crystal, system, functional, "shortest interfacial N–Mo bond, adsorbate N to surface Mo [angstrom]", N–H bond length in the adsorbate [angstrom]
NH2 on the (110) surface of molybdenum precovered with 2.7 N(CH3)2 species per nm², surface cell area 1.12 nm², rev-vdW-DF2, 2.18, 1.02